First-principles data

B2GP-PLYP-D3(BJ)//ωB97X-D3(BJ) run on electron-induced heterolysis Ru(CO)4(PF3) → Ru(CO)4⁺ + PF3⁻ in the gas phase (remark: not checked against measurements) finished: thermochemical threshold energy at 0 K = 9.71 eV
B2GP-PLYP-D3(BJ)//ωB97X-D3(BJ) run on gas-phase EI fragmentation pathway SbO2Br + e⁻ → SbOBr + O⁺ + 2e⁻ (remark: not checked against measurements) finished: thermochemical threshold energy at 0 K = 15.85 eV
B2GP-PLYP-D3(BJ)//ωB97X-D3(BJ) run on gas-phase dissociative electron attachment e⁻ + MoCl(NCMe) → Mo(NCMe) + Cl⁻, NCMe: acetonitrile (remark: not checked against measurements; a ground state's spin is unsure) finished: thermochemical threshold energy at 0 K = 1.06 eV
B2GP-PLYP-D3(BJ)//ωB97X-D3(BJ) run on HfCl3⁻ formation through loss of neutral CF3 in DEA to gaseous Hf(CF3)Cl3 (remark: not checked against measurements) finished: thermochemical threshold energy at 0 K = 1.81 eV
ωB97M-V//ωB97X-D3(BJ) run on the gas-phase dissociative ionization e⁻ + WCl2 → WCl + Cl⁺ + 2 e⁻ (remark: not checked against measurements; a ground state's spin is unsure) finished: thermochemical threshold energy at 0 K = 17.54 eV
PBE0-D3(BJ)//ωB97X-D3(BJ) run on the gas-phase dissociative electron attachment e⁻ + SiH2(NCO) → SiH2⁻ + NCO (remark: not checked against measurements) finished: thermochemical threshold energy at 0 K = 2.94 eV
B2GP-PLYP-D3(BJ)//ωB97X-D3(BJ) run on gas-phase EI fragmentation pathway PtCl2 + e⁻ → PtCl + Cl⁺ + 2e⁻ (remark: not checked against measurements) finished: thermochemical threshold energy at 0 K = 16.37 eV
PBE0-D3(BJ)//ωB97X-D3(BJ) run on gas-phase dissociative ionization e⁻ + SiH3(OSiMe3) → SiH3⁺ + OSiMe3 + 2 e⁻ (remark: not checked against measurements) finished: thermochemical threshold energy at 0 K = 13.46 eV
CCSD(T)//ωB97X-D3(BJ) run on the gas-phase dissociative ionization e⁻ + SiMe2(NHMe) → SiMe2⁺ + NHMe + 2 e⁻ (remark: not checked against measurements) finished: thermochemical threshold energy at 0 K = 10.99 eV
PBE0-D3(BJ)//ωB97X-D3(BJ) run on F-loss channel giving CH3CCH2⁻ in DEA to gaseous CH3CF=CH2, parent molecule: 2-fluoropropene (remark: not checked against measurements) finished: thermochemical threshold energy at 0 K = 4.76 eV
B2GP-PLYP-D3(BJ)//ωB97X-D3(BJ) run on gas-phase dissociative ionization e⁻ + B(allyl)Me2 → B(allyl)Me⁺ + CH3 + 2 e⁻ (remark: not checked against measurements) finished: thermochemical threshold energy at 0 K = 10.32 eV
ωB97M-V//ωB97X-D3(BJ) run on gas-phase dissociative electron attachment e⁻ + V(O)Me2 → VMe2⁻ + O (remark: not checked against measurements; unsure, as CCSD(T) disagrees) finished: thermochemical threshold energy at 0 K = 5.65 eV
CCSD(T)//ωB97X-D3(BJ) run on the gas-phase dissociative electron attachment e⁻ + WO2Br → WOBr + O⁻ (remark: not checked against measurements; some of this molecule's thresholds have a large triples correction) finished: thermochemical threshold energy at 0 K = 5.72 eV
ωB97M-V//ωB97X-D3(BJ) run on gas-phase dissociative electron attachment e⁻ + PCl2(OSiMe3) → PCl(OSiMe3) + Cl⁻ (remark: not checked against measurements) finished: thermochemical threshold energy at 0 K = 0.00 eV
r2SCAN-D4//ωB97X-D3(BJ) run on electron-induced heterolysis Ti(NH2)2 → Ti(NH2)⁺ + NH2⁻ in the gas phase (remark: not checked against measurements) finished: thermochemical threshold energy at 0 K = 9.83 eV
r2SCAN-D4//ωB97X-D3(BJ) run on gas-phase ion-pair formation e⁻ + 1-C4F8 → CF2CFCF2⁺ + CF3⁻ + e⁻, parent molecule: octafluoro-1-butene (remark: not checked against measurements) finished: thermochemical threshold energy at 0 K = 9.54 eV